DFT results

With r2SCAN+rVV10, we obtain for one Sr atom on free-standing monolayer 1H-MoTe2 with one Mo vacancy (where it lands) (remark: the spin state depends on the k-mesh) a Hirshfeld atomic spin moment, Sr of 0.02 μ_B and a total magnetisation of 2 μ_B.